Simulation summary

r2SCAN meta-GGA run on diamond (C), Mg(C)–C(i) center, charge -2, C1 but nearly Cs symmetry, further mode above the host's phonon bands: the 3rd highest of 5 calculated, largest on a C with 4 C as neighbours (remark: the defect has a further local mode, which wasn't calculated) finished: harmonic wavenumber = 1449 cm-1
r2SCAN meta-GGA run on rutile GeO2 (space group P42/mnm, tetragonal), As(Ge)–V(O) center, in the q = -1 charge state (remark: the vacancy's electrons may be shared out unevenly) finished: Bader charge of O (one atom 3.5 Å from the defect's centre) = -1.28 e
RPBE run on Mn_3 on Ru(0001) with every fcc hollow filled by H, putative global minimum, unreacted with the surface (remark: the same calculation in r2SCAN+rVV10 missed its lab check; rests on an intact structure that is metastable against reacting with the surface) finished: binding energy per atom against isolated adatoms (positive if bound) = 0.33 eV, energy to detach one atom as an isolated adatom = 0.70 eV, binding energy per atom against free atoms (positive if bound) = 2.37 eV
HISS run on N on O's site in amorphous In-Ga oxide (In:Ga = 1:5) (remark: a learned potential made the glass; not checked against measurements, and a related check on crystals missed; a single hole may be bound too weakly) finished: standard deviation over sites of the effective correlation energy U = 0.68 eV